With transition-state theory on HSE06-D3(BJ)//r2SCAN+rVV10 with a ωB97M-V cluster correction, we obtain for the reaction (O)2Zr(NMe2)2* + H2O → (O)2Zr(NMe2)(OH)* + HNMe2 (co-reactant's ligand exchange; following O-H* + Zr(NMe2)4 → O-Zr(NMe2)3* + HNMe2 and then O-H* + O-Zr(NMe2)3* → (O)2Zr(NMe2)2* + HNMe2; the grafted Zr is bonded to two O and one OH of the surface) on a-SiO2 (4.1 OH/nm²) (lateral cell size 1.45 nm²) (remark: r2SCAN+rVV10 missed its lab check on barriers; a barrierless path may exist; one patch of a glass that a learned potential made) a log10 of the gas-surface reaction rate per available site (s⁻¹) at a reactant partial pressure of 1 Torr and 400 °C of 4.9, a common logarithm of the rate coefficient in s⁻¹ for reaction from the adsorbed state at T = 100 °C of 8.7, a common logarithm of the rate coefficient in s⁻¹ for reaction from the adsorbed state at T = 200 °C of 9.6, a common logarithm of the rate coefficient in s⁻¹ for reaction from the adsorbed state at T = 300 °C of 10.1 and a common logarithm of the rate coefficient in s⁻¹ for reaction from the adsorbed state at T = 400 °C of 10.5.
Calculations on the pre-reactive complex for the protonolysis reaction RuF5 + HBr → RuBrF4 + HF in the gas phase (quartet PES) with ωB97X-D3(BJ) yield an entropy relative to the separated reactants at 298 K and 1 bar of -126.4 J/(mol K), a Σq_Hirshfeld (atoms of reactant 1) of -0.30 e and an α minus β electron population on the first reactant's atoms of 3.00.